Relaxed structures from a DFT study of Al substituting for Si at the coincidence interface of Si-terminated CoSi2(111) with N-terminated WC-type TaN(0001)

They can include metastable forms and reference structures, such as a clean host or a free molecule. Learned potentials proposed many of the starting structures, and made any amorphous part.

A periodic cell (AlCo35N48Si69Ta36), relaxed in r2SCAN with the first 45 atoms held:
189
Lattice="9.3964 3.255 0 -7.5171 6.51 0 -0.7754 0.2275 25.0582" pbc="T T T"
Ta 1.243 6.477 20.294
Ta -1.62 7.061 20.345
Ta -4.402 7.584 20.32
Ta 0.317 9.251 20.282
Ta 0.34 1.654 20.4
Ta -2.516 2.176 20.389
Ta 5.021 3.206 20.403
Ta 2.19 3.766 20.399
Ta -0.641 4.386 20.411
Ta -3.502 4.877 20.402
Ta -6.312 5.417 20.385
Ta 4.037 5.917 20.4
N -1.221 1.073 21.616
N 5.325 4.849 21.649
N 1.466 8.096 21.562
N -2.223 3.815 21.657
N -5.101 4.271 21.656
N -0.349 6.086 21.668
N -5.903 7.038 21.727
N -1.121 8.677 21.718
N 3.455 2.626 21.77
N 0.604 3.313 21.799
N 2.375 5.402 21.755
N -3.159 6.54 21.75
Si 0.085 7.573 22.545
Si -4.241 7.507 22.83
Si 1.646 4.193 22.98
Si -0.588 0.895 23.198
Si -2.207 4.074 23.346
Si 5.314 4.475 23.313
Si 3.679 7.435 23.266
Co -2.213 6.383 23.612
Co -6.064 6.495 23.664
Co 6.92 2.899 23.793
Co 3.489 3.047 23.754
Co 1.75 6.306 23.801
Co -0.223 3.015 23.899
Co -4.011 3.235 24.411
Si -0.274 5.268 24.539
Si -4.089 5.486 24.519
Si 1.522 8.485 24.531
Si -2.158 1.924 24.7
Si 1.625 2.029 24.684
Si 3.479 5.184 24.723
Si -2.314 8.387 24.719
Si -1.385 6.018 0.987
Si 2.339 6.037 1.034
Si -5.214 6.056 0.993
Si 0.407 9.243 1.049
Si 0.468 2.766 1.11
Si 4.202 2.78 1.096
Si 6.062 5.913 1.457
Co -3.295 4.903 1.697
Co 0.454 4.946 1.785
Co 2.322 8.21 1.766
Co -1.408 1.623 1.905
Co 2.345 1.66 1.87
Co 4.153 4.906 1.94
Co -1.466 8.152 1.874
Si -1.398 3.845 2.635
Si -3.324 7.052 2.632
Si 0.453 7.105 2.585
Si 4.173 7.134 2.629
Si 0.477 0.578 2.663
Si 2.284 3.824 2.669
Si 6.071 3.776 2.711
Si -3.307 4.9 4.09
Si 0.445 4.903 4.121
Si 2.335 8.193 4.115
Si -1.444 1.619 4.206
Si 2.312 1.654 4.17
Si 4.172 4.904 4.222
Si -1.455 8.165 4.176
Co -1.432 3.79 4.925
Co -3.346 7.063 4.922
Co 0.471 7.091 4.858
Co 4.214 7.113 4.914
Co 0.45 0.574 4.984
Co 2.29 3.803 4.973
Co 6.046 3.821 5
Si -1.417 6 5.55
Si 2.329 6.005 5.664
Si 6.064 5.99 5.743
Si 0.432 9.246 5.689
Si 0.439 2.717 5.787
Si 4.175 2.728 5.756
Si -5.215 5.996 5.764
Si 0.492 7.114 7.144
Si -1.422 3.735 7.201
Si 2.316 3.768 7.249
Si -3.373 7.131 7.196
Si 4.162 7.074 7.191
Si 0.43 0.567 7.282
Si 6.033 3.817 7.286
Co -1.411 6.03 7.784
Co 2.361 5.96 7.966
Co 0.424 9.241 7.989
Co 4.146 2.711 8.141
Co 6.016 6.004 8.124
Co 0.435 2.716 8.236
Co -5.237 5.967 8.172
Si -3.235 4.966 8.329
Si 0.43 4.971 8.484
Si -1.464 8.116 8.758
Si 2.231 8.067 8.837
Si -1.498 1.597 8.851
Si 4.135 4.847 8.902
Si 2.322 1.612 8.96
Si -1.518 5.839 10.056
Si 2.222 5.792 10.249
Si 0.343 9.15 10.214
Si 4.149 2.629 10.449
Co -3.539 4.749 10.423
Si 5.967 5.726 10.376
Si -5.492 5.977 10.417
Si 0.424 2.294 10.505
Co 0.319 4.495 10.598
Co -1.432 7.97 11.067
Co -1.584 1.441 11.176
Co 1.941 7.834 11.183
Co 4.074 4.909 11.381
Co 2.383 1.461 11.581
Si -1.74 3.759 11.571
Si -3.27 6.659 11.591
Si 4.123 7.155 11.642
Si 0.175 6.431 11.69
Si 6.003 3.632 11.989
Si 1.911 3.816 12.196
Al -7.421 6.652 12.204
N -1.294 8.747 13.098
N -1.26 1.09 13.17
N 3.225 2.725 13.218
N -2.151 3.827 13.248
N 5.272 4.774 13.152
N 2.454 5.263 13.238
N -5.984 7.11 13.248
N 1.604 8.209 13.16
N -5.025 4.301 13.284
N -0.298 6 13.281
N -3.142 6.474 13.279
N 0.653 3.307 13.37
Ta -2.526 2.161 14.495
Ta 4.934 3.213 14.531
Ta -3.461 4.864 14.535
Ta -6.258 5.421 14.547
Ta 4.057 5.911 14.522
Ta 1.279 6.54 14.503
Ta -1.581 7.083 14.513
Ta -4.43 7.593 14.529
Ta 0.288 9.221 14.496
Ta 0.284 1.668 14.579
Ta -0.634 4.367 14.564
Ta 2.168 3.787 14.707
N -1.285 1.094 16.007
N -2.211 3.789 16.014
N -5.027 4.318 16.013
N 5.301 4.865 16.008
N -0.321 5.984 16.004
N -3.148 6.502 16.003
N -5.974 7.061 16.031
N 1.558 8.142 15.994
N -1.279 8.683 15.996
N 3.427 2.688 16.065
N 0.594 3.261 16.093
N 2.504 5.438 16.051
Ta -6.28 5.419 17.448
Ta 1.236 6.513 17.432
Ta -1.587 7.05 17.432
Ta 0.294 9.227 17.418
Ta 0.288 1.629 17.478
Ta -2.528 2.171 17.453
Ta 4.998 3.251 17.46
Ta 2.175 3.794 17.508
Ta -0.656 4.344 17.476
Ta -3.467 4.873 17.458
Ta 4.061 5.961 17.466
Ta -4.404 7.581 17.453
N 1.55 8.136 18.842
N -1.263 1.104 18.881
N 3.443 2.705 18.906
N 0.605 3.268 18.928
N -2.217 3.807 18.918
N -5.044 4.329 18.909
N 5.312 4.866 18.913
N 2.494 5.411 18.894
N -0.342 5.977 18.87
N -3.155 6.494 18.881
N -5.979 7.043 18.897
N -1.267 8.675 18.864

A periodic cell (AlCo35N48Si69Ta36), relaxed in r2SCAN with the first 45 atoms held:
189
Lattice="9.3964 3.255 0 -7.5171 6.51 0 -0.7754 0.2275 25.0582" pbc="T T T"
Ta 1.243 6.477 20.294
Ta -1.62 7.061 20.345
Ta -4.402 7.584 20.32
Ta 0.317 9.251 20.282
Ta 0.34 1.654 20.4
Ta -2.516 2.176 20.389
Ta 5.021 3.206 20.403
Ta 2.19 3.766 20.399
Ta -0.641 4.386 20.411
Ta -3.502 4.877 20.402
Ta -6.312 5.417 20.385
Ta 4.037 5.917 20.4
N -1.221 1.073 21.616
N 5.325 4.849 21.649
N 1.466 8.096 21.562
N -2.223 3.815 21.657
N -5.101 4.271 21.656
N -0.349 6.086 21.668
N -5.903 7.038 21.727
N -1.121 8.677 21.718
N 3.455 2.626 21.77
N 0.604 3.313 21.799
N 2.375 5.402 21.755
N -3.159 6.54 21.75
Si 0.085 7.573 22.545
Si -4.241 7.507 22.83
Si 1.646 4.193 22.98
Si -0.588 0.895 23.198
Si -2.207 4.074 23.346
Si 5.314 4.475 23.313
Si 3.679 7.435 23.266
Co -2.213 6.383 23.612
Co -6.064 6.495 23.664
Co 6.92 2.899 23.793
Co 3.489 3.047 23.754
Co 1.75 6.306 23.801
Co -0.223 3.015 23.899
Co -4.011 3.235 24.411
Si -0.274 5.268 24.539
Si -4.089 5.486 24.519
Si 1.522 8.485 24.531
Si -2.158 1.924 24.7
Si 1.625 2.029 24.684
Si 3.479 5.184 24.723
Si -2.314 8.387 24.719
Si -1.371 6.018 0.985
Si 2.355 6.037 1.034
Si -5.201 6.057 0.993
Si 0.424 9.243 1.046
Si 0.484 2.767 1.109
Si 4.218 2.781 1.095
Si 6.093 5.915 1.456
Co -3.279 4.903 1.695
Co 0.473 4.948 1.783
Co 2.338 8.209 1.765
Co -1.382 1.621 1.902
Co 2.366 1.663 1.864
Co 4.179 4.911 1.932
Co -1.445 8.151 1.871
Si -1.374 3.847 2.628
Si -3.302 7.053 2.625
Si 0.473 7.105 2.589
Si 4.195 7.135 2.626
Si 0.504 0.577 2.654
Si 2.31 3.828 2.657
Si 6.097 3.777 2.7
Si -3.272 4.902 4.085
Si 0.485 4.906 4.118
Si 2.371 8.191 4.111
Si -1.397 1.623 4.197
Si 2.354 1.662 4.163
Si 4.219 4.916 4.212
Si -1.411 8.166 4.172
Co -1.392 3.793 4.915
Co -3.303 7.065 4.911
Co 0.513 7.089 4.869
Co 4.249 7.115 4.911
Co 0.499 0.572 4.968
Co 2.344 3.819 4.957
Co 6.093 3.829 4.981
Si -1.378 5.997 5.55
Si 0.496 2.725 5.748
Si 4.228 2.736 5.735
Si 2.374 6.007 5.687
Si 6.106 5.998 5.73
Si 0.479 9.25 5.674
Si -5.165 5.996 5.758
Si -1.351 3.747 7.183
Si 2.393 3.806 7.227
Si -3.287 7.128 7.172
Si 0.551 7.125 7.158
Si 4.211 7.073 7.188
Si 0.499 0.562 7.253
Si 6.098 3.831 7.26
Co -1.338 6.03 7.792
Co 2.411 5.981 8.012
Co 0.486 9.267 7.97
Co 4.233 2.724 8.109
Co -3.328 2.753 8.111
Co 0.536 2.721 8.157
Co -5.168 5.961 8.172
Si -3.167 4.964 8.319
Si 0.499 4.957 8.521
Si -1.381 8.134 8.746
Si -1.404 1.648 8.777
Si 2.445 1.61 8.837
Si 2.278 8.097 8.839
Si 4.191 4.852 8.91
Si -1.482 5.868 10.043
Si 0.396 9.266 10.186
Si 2.263 5.772 10.299
Si 0.723 2.245 10.402
Si 4.27 2.65 10.424
Co -3.539 4.801 10.411
Si 6.025 5.754 10.355
Si -5.459 6.029 10.426
Co 0.273 4.398 10.64
Co -1.298 1.641 11.047
Co -1.307 7.997 11.066
Co 1.934 7.899 11.176
Co 4.175 4.915 11.426
Co 2.508 1.519 11.601
Si -1.816 3.846 11.596
Si -3.189 6.694 11.586
Si 4.134 7.175 11.634
Si 0.215 6.378 11.702
Al 6.319 3.719 12.095
Si 1.923 3.825 12.207
Si -7.477 6.607 12.255
N -1.275 1.053 13.078
N -1.287 8.671 13.149
N 3.221 2.716 13.198
N 5.258 4.819 13.176
N 2.434 5.263 13.244
N -6.077 7.097 13.172
N 1.598 8.244 13.166
N -2.18 3.821 13.268
N -5.043 4.318 13.284
N -0.295 5.993 13.289
N -3.147 6.47 13.275
N 0.645 3.308 13.361
Ta -2.538 2.163 14.513
Ta 4.935 3.214 14.509
Ta -3.478 4.867 14.543
Ta 4.049 5.915 14.52
Ta 1.271 6.541 14.522
Ta -1.589 7.078 14.52
Ta -4.454 7.59 14.513
Ta 0.269 9.213 14.52
Ta 0.266 1.677 14.577
Ta -0.642 4.361 14.569
Ta -6.267 5.421 14.56
Ta 2.159 3.782 14.707
N -1.291 1.093 16.017
N -2.222 3.789 16.018
N -5.036 4.319 16.018
N 5.293 4.867 16.007
N -0.324 5.98 16.012
N -3.163 6.507 16
N -5.987 7.063 16.024
N 1.549 8.143 16.005
N -1.286 8.681 15.997
N 3.423 2.682 16.054
N 0.587 3.259 16.089
N 2.496 5.434 16.053
Ta 1.231 6.51 17.438
Ta -1.594 7.049 17.434
Ta -4.41 7.582 17.448
Ta 0.288 9.227 17.426
Ta 0.282 1.629 17.478
Ta -2.534 2.171 17.458
Ta 4.991 3.249 17.456
Ta 2.171 3.792 17.507
Ta -0.662 4.344 17.479
Ta -3.474 4.874 17.461
Ta -6.286 5.42 17.453
Ta 4.055 5.96 17.468
N 1.547 8.135 18.845
N -1.265 1.104 18.883
N 3.44 2.704 18.904
N 0.602 3.268 18.928
N -2.22 3.807 18.92
N -5.047 4.329 18.91
N 5.309 4.865 18.913
N 2.491 5.409 18.895
N -0.345 5.976 18.872
N -3.16 6.495 18.882
N -5.981 7.044 18.897
N -1.272 8.675 18.865

A periodic cell (AlCo35N48Si69Ta36), relaxed in r2SCAN with the first 45 atoms held:
189
Lattice="9.3964 3.255 0 -7.5171 6.51 0 -0.7754 0.2275 25.0582" pbc="T T T"
Ta 1.243 6.477 20.294
Ta -1.62 7.061 20.345
Ta -4.402 7.584 20.32
Ta 0.317 9.251 20.282
Ta 0.34 1.654 20.4
Ta -2.516 2.176 20.389
Ta 5.021 3.206 20.403
Ta 2.19 3.766 20.399
Ta -0.641 4.386 20.411
Ta -3.502 4.877 20.402
Ta -6.312 5.417 20.385
Ta 4.037 5.917 20.4
N -1.221 1.073 21.616
N 5.325 4.849 21.649
N 1.466 8.096 21.562
N -2.223 3.815 21.657
N -5.101 4.271 21.656
N -0.349 6.086 21.668
N -5.903 7.038 21.727
N -1.121 8.677 21.718
N 3.455 2.626 21.77
N 0.604 3.313 21.799
N 2.375 5.402 21.755
N -3.159 6.54 21.75
Si 0.085 7.573 22.545
Si -4.241 7.507 22.83
Si 1.646 4.193 22.98
Si -0.588 0.895 23.198
Si -2.207 4.074 23.346
Si 5.314 4.475 23.313
Si 3.679 7.435 23.266
Co -2.213 6.383 23.612
Co -6.064 6.495 23.664
Co 6.92 2.899 23.793
Co 3.489 3.047 23.754
Co 1.75 6.306 23.801
Co -0.223 3.015 23.899
Co -4.011 3.235 24.411
Si -0.274 5.268 24.539
Si -4.089 5.486 24.519
Si 1.522 8.485 24.531
Si -2.158 1.924 24.7
Si 1.625 2.029 24.684
Si 3.479 5.184 24.723
Si -2.314 8.387 24.719
Si -1.388 6.021 0.987
Si 2.338 6.039 1.034
Si -5.216 6.059 0.992
Si 0.405 9.245 1.049
Si 0.466 2.769 1.11
Si 4.2 2.782 1.095
Si 6.059 5.918 1.457
Co -3.298 4.907 1.698
Co 0.453 4.95 1.783
Co 2.321 8.214 1.766
Co -1.411 1.626 1.903
Co 2.343 1.663 1.87
Co 4.152 4.909 1.94
Co -1.468 8.155 1.873
Si -1.4 3.849 2.631
Si -3.327 7.057 2.632
Si 0.452 7.108 2.582
Si 4.17 7.137 2.63
Si 0.474 0.582 2.662
Si 2.281 3.827 2.667
Si 6.069 3.78 2.711
Si -3.313 4.907 4.089
Si 0.441 4.909 4.118
Si 2.334 8.198 4.115
Si -1.449 1.624 4.205
Si 2.307 1.663 4.171
Si 4.167 4.909 4.222
Si -1.46 8.173 4.175
Co -1.438 3.796 4.918
Co -3.352 7.072 4.922
Co 0.468 7.098 4.854
Co 4.211 7.115 4.916
Co 0.445 0.58 4.983
Co 2.284 3.813 4.972
Co 6.04 3.826 5.002
Si -1.421 6.005 5.535
Si 2.325 6.012 5.668
Si 6.062 5.994 5.746
Si 0.428 9.254 5.687
Si 0.434 2.725 5.785
Si 4.167 2.739 5.758
Si -5.221 6.001 5.76
Si 0.485 7.129 7.137
Si -1.43 3.749 7.191
Si 2.307 3.787 7.247
Si -3.394 7.149 7.197
Si 4.163 7.075 7.193
Si 0.421 0.577 7.282
Si 6.021 3.829 7.29
Co -1.427 6.05 7.763
Co 2.355 5.982 7.975
Co 0.411 9.248 7.988
Co 4.125 2.729 8.145
Co 6.025 6.011 8.136
Co 0.422 2.732 8.226
Co -5.247 5.97 8.163
Si -3.243 4.979 8.317
Si 0.418 4.994 8.448
Si -1.487 8.13 8.751
Si 2.223 8.088 8.835
Si -1.488 1.595 8.861
Si 4.131 4.869 8.905
Si 2.305 1.615 8.968
Si -1.55 5.87 10.039
Si 0.314 9.135 10.209
Si 2.203 5.815 10.266
Co -3.545 4.735 10.409
Si 5.994 5.713 10.38
Si -5.503 5.979 10.413
Si 0.421 2.325 10.518
Si 4.121 2.651 10.456
Co 0.243 4.531 10.534
Co -1.464 7.983 11.065
Co -1.541 1.393 11.195
Co 1.956 7.912 11.189
Co 4.097 4.945 11.374
Co 2.396 1.451 11.538
Si -1.733 3.757 11.565
Si -3.284 6.642 11.588
Si 4.128 7.168 11.648
Si 0.165 6.452 11.664
Si 5.982 3.624 11.979
Al 1.948 3.827 12.111
Si -7.464 6.619 12.269
N -1.29 8.745 13.104
N -1.216 1.052 13.166
N 3.253 2.686 13.243
N -2.15 3.817 13.242
N 5.287 4.772 13.151
N -6.058 7.087 13.188
N 1.605 8.255 13.159
N -5.024 4.312 13.292
N 2.488 5.311 13.275
N -0.283 6.014 13.266
N -3.148 6.464 13.276
N 0.632 3.294 13.387
Ta -2.521 2.156 14.497
Ta 4.933 3.207 14.532
Ta -3.457 4.858 14.535
Ta 4.062 5.917 14.528
Ta 1.285 6.544 14.508
Ta -1.583 7.08 14.508
Ta -4.435 7.584 14.521
Ta 0.276 9.217 14.518
Ta 0.283 1.676 14.589
Ta -0.629 4.365 14.556
Ta -6.253 5.416 14.564
Ta 2.17 3.79 14.674
N -1.284 1.092 16.017
N -2.208 3.785 16.013
N -5.024 4.318 16.02
N 5.305 4.863 16.009
N 2.505 5.436 16.048
N -0.318 5.984 16.002
N -3.149 6.502 15.999
N -5.975 7.058 16.034
N 1.559 8.143 16.005
N -1.28 8.679 15.999
N 3.425 2.684 16.055
N 0.598 3.263 16.088
Ta 1.237 6.511 17.433
Ta -1.587 7.048 17.431
Ta 0.293 9.226 17.425
Ta 0.289 1.629 17.48
Ta -2.527 2.171 17.455
Ta 4.996 3.249 17.459
Ta 2.176 3.793 17.501
Ta -0.654 4.344 17.474
Ta -3.465 4.872 17.459
Ta -6.279 5.419 17.454
Ta 4.062 5.959 17.468
Ta -4.404 7.58 17.45
N 1.55 8.134 18.844
N -1.262 1.104 18.883
N 3.442 2.704 18.904
N 0.606 3.268 18.927
N -2.216 3.806 18.918
N -5.043 4.328 18.91
N 5.313 4.865 18.913
N 2.494 5.409 18.893
N -0.342 5.976 18.87
N -3.156 6.494 18.881
N -5.978 7.043 18.898
N -1.269 8.674 18.865

A periodic cell (AlCo35N48Si69Ta36), relaxed in r2SCAN with the first 45 atoms held:
189
Lattice="9.3964 3.255 0 -7.5171 6.51 0 -0.7754 0.2275 25.0582" pbc="T T T"
Ta 1.243 6.477 20.294
Ta -1.62 7.061 20.345
Ta -4.402 7.584 20.32
Ta 0.317 9.251 20.282
Ta 0.34 1.654 20.4
Ta -2.516 2.176 20.389
Ta 5.021 3.206 20.403
Ta 2.19 3.766 20.399
Ta -0.641 4.386 20.411
Ta -3.502 4.877 20.402
Ta -6.312 5.417 20.385
Ta 4.037 5.917 20.4
N -1.221 1.073 21.616
N 5.325 4.849 21.649
N 1.466 8.096 21.562
N -2.223 3.815 21.657
N -5.101 4.271 21.656
N -0.349 6.086 21.668
N -5.903 7.038 21.727
N -1.121 8.677 21.718
N 3.455 2.626 21.77
N 0.604 3.313 21.799
N 2.375 5.402 21.755
N -3.159 6.54 21.75
Si 0.085 7.573 22.545
Si -4.241 7.507 22.83
Si 1.646 4.193 22.98
Si -0.588 0.895 23.198
Si -2.207 4.074 23.346
Si 5.314 4.475 23.313
Si 3.679 7.435 23.266
Co -2.213 6.383 23.612
Co -6.064 6.495 23.664
Co 6.92 2.899 23.793
Co 3.489 3.047 23.754
Co 1.75 6.306 23.801
Co -0.223 3.015 23.899
Co -4.011 3.235 24.411
Si -0.274 5.268 24.539
Si -4.089 5.486 24.519
Si 1.522 8.485 24.531
Si -2.158 1.924 24.7
Si 1.625 2.029 24.684
Si 3.479 5.184 24.723
Si -2.314 8.387 24.719
Si -1.385 6.022 0.987
Si 2.341 6.042 1.034
Si -5.214 6.062 0.992
Si 0.408 9.247 1.049
Si 0.471 2.771 1.109
Si 4.203 2.782 1.095
Si 6.065 5.92 1.456
Co -3.296 4.909 1.695
Co 0.458 4.952 1.784
Co 2.323 8.216 1.766
Co -1.404 1.629 1.901
Co 2.347 1.665 1.872
Co 4.156 4.91 1.938
Co -1.465 8.156 1.873
Si -1.397 3.854 2.626
Si -3.323 7.059 2.634
Si 0.456 7.111 2.583
Si 4.174 7.139 2.623
Si 0.48 0.584 2.665
Si 2.287 3.829 2.669
Si 6.076 3.783 2.705
Si -3.311 4.913 4.084
Si 0.448 4.911 4.119
Si 2.343 8.201 4.116
Si -1.431 1.633 4.201
Si 2.316 1.666 4.174
Si 4.174 4.905 4.219
Si -1.451 8.179 4.175
Co -1.437 3.806 4.909
Co -3.343 7.075 4.926
Co 0.476 7.102 4.854
Co 4.219 7.11 4.905
Co 0.458 0.585 4.987
Co 2.291 3.813 4.976
Co 6.06 3.838 4.989
Si -1.412 6.011 5.537
Si 2.331 6.012 5.668
Si 6.072 6.001 5.745
Si 0.441 9.261 5.686
Si 0.435 2.733 5.789
Si 4.186 2.748 5.75
Si -5.211 5.997 5.764
Si 0.501 7.136 7.139
Si -1.43 3.775 7.177
Si 4.177 7.059 7.175
Si -3.391 7.167 7.209
Si 0.446 0.589 7.298
Si 2.316 3.778 7.261
Si 6.06 3.853 7.274
Co -1.412 6.069 7.764
Co 2.366 5.986 7.975
Co 0.43 9.258 7.986
Co -3.366 2.77 8.149
Co 4.204 2.776 8.113
Co -5.238 5.906 8.147
Co 0.374 2.77 8.212
Si -3.22 4.995 8.316
Si 0.424 5.007 8.463
Si -1.464 8.137 8.752
Si 2.23 8.091 8.837
Si -1.49 1.602 8.862
Si 4.139 4.879 8.909
Al 2.329 1.638 8.963
Si -1.515 5.863 10.042
Si 0.333 9.149 10.203
Si 2.228 5.834 10.261
Si 4.168 2.674 10.441
Co -3.526 4.747 10.407
Si 5.984 5.721 10.398
Si -5.487 6.012 10.417
Si 0.404 2.319 10.515
Co 0.32 4.527 10.574
Co -1.43 7.979 11.068
Co -1.546 1.397 11.201
Co 1.965 7.922 11.186
Co 4.068 4.952 11.42
Co 2.433 1.541 11.59
Si -1.715 3.76 11.563
Si -3.275 6.663 11.581
Si 4.142 7.189 11.638
Si 0.183 6.456 11.675
Si 5.976 3.624 11.976
Si 1.863 3.842 12.18
Si -7.47 6.62 12.279
N -1.292 8.748 13.103
N -1.217 1.054 13.174
N 3.228 2.696 13.218
N -2.142 3.815 13.239
N 5.284 4.773 13.154
N 2.462 5.261 13.213
N -6.064 7.092 13.192
N 1.604 8.252 13.158
N -5.028 4.309 13.287
N -0.287 6.014 13.269
N -3.154 6.469 13.27
N 0.65 3.299 13.371
Ta -2.522 2.157 14.497
Ta 4.931 3.208 14.531
Ta -3.457 4.858 14.53
Ta 4.058 5.908 14.517
Ta 1.278 6.539 14.509
Ta -1.588 7.079 14.507
Ta -4.442 7.584 14.519
Ta 0.275 9.215 14.521
Ta 0.285 1.672 14.596
Ta -0.631 4.37 14.559
Ta -6.256 5.412 14.563
Ta 2.171 3.784 14.697
N -1.286 1.091 16.016
N -2.209 3.786 16.011
N -5.025 4.314 16.013
N 5.301 4.864 16.005
N 2.504 5.435 16.045
N -0.32 5.984 16.001
N -3.152 6.501 15.996
N -5.978 7.056 16.033
N 1.556 8.14 16.002
N -1.283 8.679 15.998
N 3.425 2.682 16.057
N 0.597 3.262 16.09
Ta 1.236 6.51 17.433
Ta -1.589 7.048 17.431
Ta 0.292 9.225 17.425
Ta 0.288 1.629 17.481
Ta -2.529 2.17 17.455
Ta 4.996 3.249 17.459
Ta 2.175 3.793 17.505
Ta -0.656 4.344 17.475
Ta -3.466 4.871 17.457
Ta -6.28 5.417 17.453
Ta 4.061 5.959 17.465
Ta -4.405 7.579 17.451
N 1.55 8.134 18.844
N -1.263 1.104 18.883
N 3.442 2.703 18.905
N 0.605 3.268 18.927
N -2.217 3.806 18.918
N -5.043 4.327 18.909
N 5.312 4.865 18.912
N 2.494 5.409 18.893
N -0.342 5.976 18.87
N -3.157 6.493 18.88
N -5.978 7.042 18.897
N -1.269 8.673 18.865

A periodic cell (AlCo35N48Si69Ta36), relaxed in r2SCAN with the first 45 atoms held:
189
Lattice="9.3964 3.255 0 -7.5171 6.51 0 -0.7754 0.2275 25.0582" pbc="T T T"
Ta 1.243 6.477 20.294
Ta -1.62 7.061 20.345
Ta -4.402 7.584 20.32
Ta 0.317 9.251 20.282
Ta 0.34 1.654 20.4
Ta -2.516 2.176 20.389
Ta 5.021 3.206 20.403
Ta 2.19 3.766 20.399
Ta -0.641 4.386 20.411
Ta -3.502 4.877 20.402
Ta -6.312 5.417 20.385
Ta 4.037 5.917 20.4
N -1.221 1.073 21.616
N 5.325 4.849 21.649
N 1.466 8.096 21.562
N -2.223 3.815 21.657
N -5.101 4.271 21.656
N -0.349 6.086 21.668
N -5.903 7.038 21.727
N -1.121 8.677 21.718
N 3.455 2.626 21.77
N 0.604 3.313 21.799
N 2.375 5.402 21.755
N -3.159 6.54 21.75
Si 0.085 7.573 22.545
Si -4.241 7.507 22.83
Si 1.646 4.193 22.98
Si -0.588 0.895 23.198
Si -2.207 4.074 23.346
Si 5.314 4.475 23.313
Si 3.679 7.435 23.266
Co -2.213 6.383 23.612
Co -6.064 6.495 23.664
Co 6.92 2.899 23.793
Co 3.489 3.047 23.754
Co 1.75 6.306 23.801
Co -0.223 3.015 23.899
Co -4.011 3.235 24.411
Si -0.274 5.268 24.539
Si -4.089 5.486 24.519
Si 1.522 8.485 24.531
Si -2.158 1.924 24.7
Si 1.625 2.029 24.684
Si 3.479 5.184 24.723
Si -2.314 8.387 24.719
Si -1.392 6.034 0.987
Si -5.221 6.072 0.991
Si 2.332 6.055 1.032
Si 0.401 9.262 1.048
Si 0.461 2.788 1.107
Si 4.196 2.796 1.093
Si 6.046 5.94 1.457
Co -3.304 4.926 1.699
Co 0.446 4.968 1.784
Co 2.314 8.231 1.765
Co -1.421 1.651 1.895
Co 2.337 1.681 1.865
Co 4.144 4.924 1.937
Co -1.47 8.174 1.871
Si 0.464 0.605 2.646
Si -1.409 3.872 2.632
Si -3.332 7.08 2.618
Si 0.447 7.127 2.582
Si 4.161 7.156 2.625
Si 2.273 3.848 2.663
Si 6.062 3.803 2.704
Si -3.324 4.944 4.086
Si 0.428 4.943 4.118
Si 2.324 8.233 4.112
Si -1.466 1.67 4.194
Si 2.295 1.698 4.165
Si 4.156 4.945 4.216
Si -1.461 8.214 4.171
Co -1.455 3.836 4.921
Co -3.353 7.116 4.9
Co 0.458 7.134 4.854
Co 4.203 7.148 4.908
Co 0.424 0.628 4.958
Co 2.272 3.848 4.966
Co 6.032 3.873 4.993
Si -1.435 6.044 5.535
Si 4.162 2.782 5.74
Si -5.232 6.049 5.718
Si 2.317 6.05 5.66
Si 0.418 9.296 5.675
Si 0.414 2.773 5.783
Si 6.049 6.038 5.758
Si 0.478 7.178 7.136
Si -1.46 3.812 7.197
Si 2.299 3.838 7.237
Si 4.157 7.136 7.186
Si -3.397 7.2 7.172
Si 0.392 0.643 7.259
Si 6.022 3.894 7.277
Co -1.446 6.104 7.763
Co 2.349 6.032 7.966
Co 0.394 9.302 7.976
Co 4.139 2.792 8.119
Co -5.27 6.052 8.059
Co -3.383 2.812 8.168
Co 0.402 2.8 8.221
Si 0.404 5.049 8.438
Si -3.292 5.056 8.351
Si -1.489 8.174 8.743
Si 2.233 8.147 8.812
Si -1.492 1.647 8.863
Si 2.308 1.693 8.9
Si 4.12 4.924 8.9
Si -1.54 5.905 10.036
Si 2.198 5.863 10.243
Si 0.33 9.168 10.186
Si 4.198 2.733 10.393
Co -3.485 4.735 10.445
Si 5.967 5.727 10.416
Al -5.507 6.131 10.415
Si 0.472 2.322 10.507
Co 0.266 4.54 10.537
Co -1.438 8.022 11.075
Co -1.522 1.421 11.196
Co 1.92 7.92 11.188
Co 4.031 4.964 11.448
Co 2.557 1.776 11.568
Si -1.71 3.772 11.572
Si -3.283 6.682 11.602
Si 4.133 7.217 11.629
Si 0.151 6.449 11.674
Si 6.011 3.646 11.99
Si 1.726 3.926 12.141
Si -7.466 6.6 12.302
N -1.283 8.745 13.102
N -1.214 1.044 13.17
N -2.135 3.807 13.247
N 5.284 4.765 13.155
N 2.457 5.242 13.184
N -6.06 7.074 13.202
N 1.602 8.236 13.163
N 3.294 2.659 13.267
N -5.03 4.303 13.288
N -0.29 6.008 13.275
N -3.146 6.457 13.284
N 0.646 3.288 13.376
Ta -2.517 2.151 14.503
Ta 4.939 3.2 14.538
Ta -3.454 4.845 14.536
Ta 4.062 5.897 14.512
Ta 1.279 6.531 14.511
Ta -1.582 7.071 14.516
Ta -4.436 7.568 14.525
Ta 0.277 9.208 14.527
Ta 0.29 1.663 14.597
Ta -0.627 4.364 14.571
Ta -6.255 5.402 14.567
Ta 2.186 3.77 14.681
N -1.282 1.086 16.018
N -2.206 3.78 16.015
N -5.022 4.306 16.014
N 5.305 4.861 16.009
N 2.507 5.426 16.038
N -0.317 5.979 16.006
N -3.148 6.493 16.003
N -5.978 7.049 16.038
N 1.558 8.132 16.005
N -1.277 8.673 16.005
N 3.43 2.675 16.058
N 0.603 3.257 16.087
Ta 1.239 6.504 17.433
Ta -1.587 7.043 17.434
Ta 0.295 9.22 17.428
Ta 0.291 1.625 17.482
Ta -2.526 2.167 17.457
Ta 4.998 3.245 17.462
Ta 2.178 3.788 17.501
Ta -0.652 4.339 17.477
Ta -3.465 4.866 17.46
Ta -6.279 5.412 17.455
Ta 4.062 5.954 17.464
Ta -4.403 7.574 17.453
N 1.551 8.131 18.845
N -1.261 1.102 18.884
N 3.443 2.701 18.905
N 0.608 3.266 18.927
N -2.215 3.804 18.919
N -5.042 4.324 18.91
N 5.313 4.863 18.912
N 2.495 5.406 18.893
N -0.34 5.973 18.871
N -3.156 6.49 18.882
N -5.978 7.039 18.898
N -1.268 8.671 18.867
